First-principles data

When Ca1 Ga1 Li1 N2 (P2_1/c) is calculated with r²SCANh, the ε∞ is 5.16, the lowest Γ-point optical vibrational wavenumber is 124 cm^-1 and the highest Γ-point phonon frequency including LO–TO splitting is 701 cm^-1.
We ran r²SCAN's bands fitted to HSE06's (with spin-orbit coupling) on ScNbO2(SeO3)2 (P21/c) and found that its energy gap Eg of the band structure used, at the HSE06+SOC level is 4.98 eV.
When Hf3 O8 Sr2 (C2/m) is calculated with HSE06, the calculated Eg^dir is 5.31 eV, the calculated energy gap including spin-orbit interaction is 5.29 eV, the volumetric mass density is 7.80 g/cm3 and the E_hull (compound itself excluded from the hull) is 61 meV per atom.
We ran r2SCAN on B1 Cu2 In1 S4 (I-4) and found that its bulk modulus K is 92 GPa.
When ordered AgTe0.5S1.5 (Cc) is calculated with an optimally tuned hybrid (PBE-based, with a spin-orbit correction), the calculated direct–fundamental bandgap difference (optimally tuned hybrid functional) is 0.00 eV.
We ran G0W0 from r²SCAN, before the exciton on K1 Mg1 Sb1 (P4/nmm) and found that its calculated G0W0 band gap without excitonic effects is 2.37 eV.
We ran r2SCAN on the (010) surface plane of Al2 B2 Sc3 (Cmmm) and found that its γ_surf is 1.55 J m⁻².
When La2Ni3Rh (R-3m) is calculated with r2SCAN, the shear elastic modulus is 30 GPa and the Young's modulus (Y) is 82 GPa.
When In6 O12 W1 (R-3) is calculated with r2SCAN, the volumetric mass density is 7.55 g/cm3, the E_hull (compound itself excluded from the hull) is 7 meV per atom and the atomisation energy per atom is 4.91 eV per atom.
When Cd2 Cl5 Cs1 (P2_1/m) (non-spin-polarized) is calculated with r²SCAN+rVV10, the mean atomic volume is 28.1 A^3/atom.
We ran r2SCAN on the (001) surface plane of Pd7 Se4 (P2_12_12) and found that its work function φ is 5.10 eV.
We ran anisotropic Eliashberg theory in r²SCAN on rock-salt ScP (Fm-3m) and found that its anisotropic Eliashberg Tc (r2SCAN, with any spin-orbit correction) is 0.0 K.
We ran r²SCAN+rVV10 on Ag2 K1 Sb1 Se4 (Ama2) and found that its magnetic moment per atom is 0.00 Bohr magnetons per atom.
We ran r2SCAN on Al1 Pu3 (Pm-3m) and found that its volumetric mass density is 12.58 g/cm3, its E_hull (compound itself excluded from the hull) is -125 meV per atom, its atomisation energy per atom is 3.65 eV per atom and its DOS(EF) is 0.66 per eV per atom. In experiments on Al1 Pu3 (SrPb3 type, P4/mmm), the density is 13.45 g/cm³ (X-ray diffraction).
When Ge3 Mg2 O8 (C2/m) is calculated with r2SCAN, the volumetric mass density is 4.87 g/cm3, the E_hull (compound itself excluded from the hull) is 32 meV per atom and the atomisation energy per atom is 5.07 eV per atom.
We ran r²SCAN's bands fitted to HSE06's (with spin-orbit coupling) on GeAsSe (Pnna) and found that its energy gap Eg of the band structure used, at the HSE06+SOC level is 1.94 eV.